Compound, Symmetry, Method, Result
LaAl2Ge2, I4/mmm, DFT-r2SCAN, avg. Bader charge (La) 1.41 e; avg. Bader charge (Al) 1.55 e; avg. Bader charge (Ge) -2.26 e
NaTiF5, C2/c, DFT-r2SCAN, avg. Bader charge (Na) 0.92 e; avg. Bader charge (Ti) 2.55 e; avg. Bader charge (F) -0.70 e
TlMnSe2O8, #12, DFT-r2SCAN, avg. Bader charge (Tl) 0.89 e; avg. Bader charge (Mn) 1.93 e; avg. Bader charge (Se) 2.96 e; avg. Bader charge (O) -1.09 e
CaSi7N10, #7, DFT-r2SCAN, avg. Bader charge (Ca) 1.62 e; avg. Bader charge (Si) 3.20 e; avg. Bader charge (N) -2.40 e
C9H5CrNO4, #14, r2SCAN+rVV10, avg. Bader charge (N) -1.33 e; avg. Bader charge (H) 0.10 e; avg. Bader charge (Cr) 1.40 e; avg. Bader charge (C) 0.48 e; avg. Bader charge (O) -1.21 e
Ru12Zr2Si7, #174, DFT-r2SCAN, avg. Bader charge (Zr) 1.78 e; avg. Bader charge (Ru) -0.69 e; avg. Bader charge (Si) 0.67 e
VUC2, #62, DFT-r2SCAN, avg. Bader charge (U) 1.90 e; avg. Bader charge (V) 1.44 e; avg. Bader charge (C) -1.67 e
La2SrC, #164, DFT-r2SCAN, avg. Bader charge (Sr) -0.11 e; avg. Bader charge (La) 1.08 e; avg. Bader charge (C) -2.05 e
ZrMg5, #2, DFT-r2SCAN, avg. Bader charge (Mg) 0.63 e; avg. Bader charge (Zr) -3.06 e
InNi4Zr, #216, DFT-r2SCAN, avg. Bader charge (Zr) 1.59 e; avg. Bader charge (Ni) -0.46 e; avg. Bader charge (In) 0.26 e
CoZr3C, #63, DFT-r2SCAN, avg. Bader charge (Zr) 1.38 e; avg. Bader charge (Co) -1.96 e; avg. Bader charge (C) -2.17 e
TaVPt6, P4/mmm, DFT-r2SCAN, avg. Bader charge (Ta) 1.87 e; avg. Bader charge (V) 1.37 e; avg. Bader charge (Pt) -0.54 e
LaSc2Ga3, P4/mmm, DFT-r2SCAN, avg. Bader charge (La) 1.11 e; avg. Bader charge (Sc) 1.40 e; avg. Bader charge (Ga) -1.30 e
RhGeS3, #11, r2SCAN+rVV10, avg. Bader charge (Rh) 0.60 e; avg. Bader charge (Ge) 1.10 e; avg. Bader charge (S) -0.56 e
RbKMnCl4, P21/m, r2SCAN+U+rVV10, avg. Bader charge (Rb) 0.88 e; avg. Bader charge (K) 0.86 e; avg. Bader charge (Mn) 1.37 e; avg. Bader charge (Cl) -0.78 e
Sn2Se2S, Immm, r2SCAN+rVV10, avg. Bader charge (Sn) 1.19 e; avg. Bader charge (Se) -0.74 e; avg. Bader charge (S) -0.90 e
Ca3Mg2Pt3, P63/mcm, DFT-r2SCAN, avg. Bader charge (Ca) 1.30 e; avg. Bader charge (Mg) 1.52 e; avg. Bader charge (Pt) -2.31 e
SrAg8In3, R3m, DFT-r2SCAN, avg. Bader charge (Sr) 1.37 e; avg. Bader charge (Ag) -0.24 e; avg. Bader charge (In) 0.18 e
ScTiFeSi2, C2/m, DFT-r2SCAN, avg. Bader charge (Sc) 1.54 e; avg. Bader charge (Ti) 1.26 e; avg. Bader charge (Fe) -0.69 e; avg. Bader charge (Si) -1.05 e
MgYCsSe3, #11, r2SCAN+rVV10, avg. Bader charge (Cs) 0.81 e; avg. Bader charge (Y) 1.96 e; avg. Bader charge (Mg) 1.63 e; avg. Bader charge (Se) -1.47 e
Y3RuSn2, Pnma, DFT-r2SCAN, avg. Bader charge (Y) 1.57 e; avg. Bader charge (Ru) -1.64 e; avg. Bader charge (Sn) -1.53 e
Au6Pd5Hf, #71, DFT-r2SCAN, avg. Bader charge (Hf) 1.98 e; avg. Bader charge (Pd) -0.07 e; avg. Bader charge (Au) -0.27 e
AuPd2BaP, #129, DFT-r2SCAN, avg. Bader charge (Ba) 1.36 e; avg. Bader charge (Pd) -0.24 e; avg. Bader charge (Au) -0.50 e; avg. Bader charge (P) -0.39 e
Bi2Ba4O, #11, r2SCAN+rVV10, avg. Bader charge (Ba) 1.28 e; avg. Bader charge (Bi) -1.86 e; avg. Bader charge (O) -1.43 e